When the Si-transfer step from adsorbed SiCH3 to the Ir(111) surface, SiCH3* → CH3* + Si* is calculated with harmonic transition-state theory on r2SCAN+rVV10//rev-vdW-DF2 (remark: the same calculation in rev-vdW-DF2 missed its lab check on barriers), the log10(k_f/s⁻¹) at 200 °C is -3.8, the log10(k_f/s⁻¹) at 300 °C is -0.9, the log10(k_f/s⁻¹) at 400 °C is 1.1 and the log10 of the site-normalized backward rate constant in s⁻¹ at unit coverages, 300 °C is 6.0.
We ran harmonic transition-state theory on optB88-vdW//rev-vdW-DF2 on the reaction MoCp2Cl2* + Al(CH3)3* → MoCp2Cl* + Al(CH3)3Cl* on Mo(110) (remark: the same calculation in rev-vdW-DF2 missed its lab check on barriers; the barrier may be far too high, as the path may not begin at the reactant's lowest pose; DFT didn't follow the whole path) and found that its log10 of the forward rate coefficient in s⁻¹ per surface site at 200 °C, for unit coverages of the reactants is 2.5, its log10 of the forward rate coefficient in s⁻¹ per surface site at 300 °C, for unit coverages of the reactants is 4.3 and its log10 of the forward rate coefficient in s⁻¹ per surface site at 400 °C, for unit coverages of the reactants is 5.5.
We ran harmonic transition-state theory on rev-vdW-DF2 on the reaction RuCl* + H* → Ru* + HCl* on Ru(0001) (remark: this method missed its lab check on barriers; probably too high; only an estimate, as no saddle converged) and found that its log10 of the forward rate coefficient in s⁻¹ per surface site at 200 °C, for unit coverages of the reactants is -6.3, its log10 of the forward rate coefficient in s⁻¹ per surface site at 300 °C, for unit coverages of the reactants is -2.6, its log10 of the forward rate coefficient in s⁻¹ per surface site at 400 °C, for unit coverages of the reactants is 0.1 and its log10 of the site-normalized backward rate constant in s⁻¹ at unit coverages, 300 °C is 12.9.
We ran harmonic transition-state theory on r2SCAN+rVV10//rev-vdW-DF2 on the reaction Rh(cod)(Cp)* + O* → Rh(cod)* + cyclo[CH(O)CHCHCHCH]* on Rh(111) precovered with 7.6 O per nm² (1.57 nm² cell, cod: 1,5-cyclooctadiene) (remark: the same calculation in rev-vdW-DF2 missed its lab check on clean surfaces' barriers; the layer rearranges into a higher form than its reference, and a lower one may exist; the barrier may be too high, as the path starts above the reactants' lowest state; the search may have missed a lower arrangement of the layer; the barrier may be too low, as DFT didn't follow the whole path; the path may rise further; only an estimate, as no saddle converged; the slab's lower magnetic state isn't used; may be too fast, as any rise to the separated fragments isn't counted) and found that its log10 of the forward rate coefficient in s⁻¹ per surface site at 200 °C, for unit coverages of the reactants is -4.7, its log10 of the forward rate coefficient in s⁻¹ per surface site at 300 °C, for unit coverages of the reactants is -1.8 and its log10 of the forward rate coefficient in s⁻¹ per surface site at 400 °C, for unit coverages of the reactants is 0.2.
We ran harmonic transition-state theory on r2SCAN+rVV10//rev-vdW-DF2 on the reaction CH3C(CH)CH3* → CH3C(C)CH3* + H* on Ni(111) (remark: the same calculation in rev-vdW-DF2 missed its lab check on barriers) and found that its log10(k_f/s⁻¹) at 200 °C is 10.7, its log10(k_f/s⁻¹) at 300 °C is 11.2, its log10(k_f/s⁻¹) at 400 °C is 11.6 and its log10 of the site-normalized backward rate constant in s⁻¹ at unit coverages, 300 °C is 7.4.
When the reaction Si2Cl6* → 2 SiCl3* on Si-terminated hexagonal MoSi2(10-11) is calculated with harmonic transition-state theory on optB88-vdW//rev-vdW-DF2 (remark: the same calculation in rev-vdW-DF2 missed its lab check on barriers; a lower path, on which other bonds change too, may exist; only an estimate, as no saddle converged), the log10(k_f/s⁻¹) at 200 °C is -1.0, the log10(k_f/s⁻¹) at 300 °C is 1.5, the log10(k_f/s⁻¹) at 400 °C is 3.2, the log10 of the site-normalized backward rate constant in s⁻¹ at unit coverages, 300 °C is -5.1 and the log10 of the probability of reaction per surface impingement from the gas at 300 °C is -9.5.
We ran harmonic transition-state theory on r2SCAN+rVV10//rev-vdW-DF2 on the elementary step C2H6* + * → C2H5* + H* on NiSi2(111) with Si termination (remark: the same calculation in rev-vdW-DF2 missed its lab check on barriers) and found that its log10(k_f/s⁻¹) at 200 °C is -3.1, its log10(k_f/s⁻¹) at 300 °C is -0.7, its log10(k_f/s⁻¹) at 400 °C is 1.1, its log10 of the site-normalized backward rate constant in s⁻¹ at unit coverages, 300 °C is -5.2 and its log10 of the probability of reaction per surface impingement from the gas at 300 °C is -12.9.
We ran harmonic transition-state theory on r2SCAN+rVV10//rev-vdW-DF2 on the elementary step AlClI3* + * → AlClI2* + I* on Al3Ti(110) with Al termination (remark: the same calculation in rev-vdW-DF2 missed its lab check on barriers; a bond is so stretched that an adsorbate may be little more than its pieces; further bonds break past the saddle) and found that its log10(k_f/s⁻¹) at 200 °C is 12.0, its log10(k_f/s⁻¹) at 300 °C is 12.1 and its log10(k_f/s⁻¹) at 400 °C is 12.1.
When the step in which adsorbed Ti(CH3)2 and adsorbed H react to give adsorbed Ti(CH3) and adsorbed CH4 on N/Ti-terminated TiN(100) is calculated with harmonic transition-state theory on r2SCAN+rVV10//rev-vdW-DF2 (remark: the same calculation in rev-vdW-DF2 missed its lab check on barriers; a lower minimum lies just before the saddle; only an estimate, as no saddle converged), the log10 of the forward rate coefficient in s⁻¹ per surface site at 200 °C, for unit coverages of the reactants is 6.8, the log10 of the forward rate coefficient in s⁻¹ per surface site at 300 °C, for unit coverages of the reactants is 8.4 and the log10 of the forward rate coefficient in s⁻¹ per surface site at 400 °C, for unit coverages of the reactants is 9.5.
When the reaction acac* + HI* → Hacac* + I* on Co(0001) (Hacac: acetylacetone (enol), acac: acetylacetonate) is calculated with harmonic transition-state theory on rev-vdW-DF2 (remark: this method missed its lab check on barriers; no saddle, as the path falls straight to the products), the log10 of the forward rate coefficient in s⁻¹ per surface site at 200 °C, for unit coverages of the reactants is 11.7, the log10 of the forward rate coefficient in s⁻¹ per surface site at 300 °C, for unit coverages of the reactants is 11.8, the log10 of the forward rate coefficient in s⁻¹ per surface site at 400 °C, for unit coverages of the reactants is 11.9 and the log10 of the site-normalized backward rate constant in s⁻¹ at unit coverages, 300 °C is 1.2.